## rutile phase of TiO2, (110) film strained 50% of the way to the lattice of RuO2, space group Cmm2, the ideal rutile cell's axes a ≤ b, single domain at 0 K and fixed strain
PBEsol results
remark: the same calculation in r2SCAN+rVV10 missed its lab check; functionals disagree on how polar it is; the cell is polar, so this may be a frozen ferroelectric's response; undoped rutile TiO2 comes out much too soft
average static permittivity ⟨ε_s⟩: 192
out-of-plane ε(0): 251
static relative permittivity along the a axis: 196
static ε_r along b: 196
static relative permittivity along the c axis: 185

## monoclinic (P21/c) HfO2 with Ca on 3.12% of the cation sites and compensating vacancies on 1.56% of the O sites, clamped to the polar phase's (111) plane at -2% biaxial strain, in its own lowest orientation, one quasi-random Hf31CaO63 cell
PBEsol results
remark: not checked against measurements; the monoclinic phase is strongly distorted
direction-averaged clamped-strain static permittivity: 20.9
static relative permittivity perpendicular to the film, strain fixed, long axis ~55° and twofold axis ~55° from the normal, normal in its acute angle: 20.3
mean electronic dielectric constant: 4.88
minimum principal value of the static relative permittivity tensor at fixed strain: 15.6
intermediate principal static κ at fixed strain: 20.4
largest principal low-frequency dielectric constant, clamped (fixed strain): 26.6

## m-phase Hf0.25Zr0.75O2 with P21/c symmetry, stress-free, one quasi-random Zr24Hf8O64 cell
PBEsol results
direction-averaged clamped-strain static permittivity: 20.0
minimum principal value of the static relative permittivity tensor at fixed strain: 16.4
intermediate principal static κ at fixed strain: 20.8
largest principal low-frequency dielectric constant, clamped (fixed strain): 22.9

## ZrO2:Al (12.5 cat%) in the monoclinic P21/c phase with compensating V_O on 3.12% of sites, stress-free, one quasi-random Zr28Al4O62 cell
HSE06 results
direction-averaged clamped-strain static permittivity: 19.1
minimum principal value of the static relative permittivity tensor at fixed strain: 16.2
intermediate principal static κ at fixed strain: 20.2
largest principal low-frequency dielectric constant, clamped (fixed strain): 20.9

## F-substituted anatase TiO2 with 4 F on the O sublattice and 1 vacancy on the Ti sublattice per 16 f.u., lowest arrangement found, stress-free, space group C2, the ideal anatase cell's axes a ≤ b, single domain at 0 K and fixed strain
r2SCAN+rVV10 with PBEsol's Born charges and ε∞ results
remark: this method missed its lab check
average static permittivity ⟨ε_s⟩: 45.5
static relative permittivity along the a axis: 56.2
static ε_r along b: 56.2
static relative permittivity along the c axis: 24.2

## perovskite SrHfO3 with 2 Ga for Hf and 1 O vacancy in 8 formula units, lowest arrangement found, stress-free, space group Amm2, pseudocubic axes a ≤ b ≤ c, single domain at 0 K and fixed strain
PBEsol results
remark: the same calculation in r2SCAN+rVV10 missed its lab check; the cell is polar, so this may be a frozen ferroelectric's response; its symmetry isn't settled
average static permittivity ⟨ε_s⟩: 31.1
static relative permittivity along the a axis: 31.2
static ε_r along b: 31.2
static relative permittivity along the c axis: 30.9

## tetragonal (P42/nmc) ZrO2 with La on 6.25% of the cation sites, Ce on 3.12% of the cation sites and compensating vacancies on 1.56% of the O sites, stress-free, one quasi-random Zr29La2CeO63 cell
LDA results
remark: the same calculation in r2SCAN+rVV10 missed its lab check
direction-averaged clamped-strain static permittivity: 38.1
minimum principal value of the static relative permittivity tensor at fixed strain: 26.5
intermediate principal static κ at fixed strain: 37.9
largest principal low-frequency dielectric constant, clamped (fixed strain): 49.9

## Te-substituted Pca2₁ HfO2, 6.25% of cation sites, stress-free, one quasi-random Hf30Te2O64 cell
PBEsol results
direction-averaged clamped-strain static permittivity: 23.8
ε_a at fixed strain (static, long axis): 22.0
static dielectric constant along b at fixed strain: 26.2
static dielectric tensor component ε_33 at fixed strain, with 3 along the polar axis c: 23.2